- LaYScMg [#216]: DFT-r2SCAN absorption cross section per particle volume (C_abs/V) for a small sphere immersed in water, 400 to 700 nm 17 μm²/μm³, absorption cross section per particle volume (C_abs/V) for a small sphere immersed in water, 700 to 1350 nm 5.2 μm²/μm³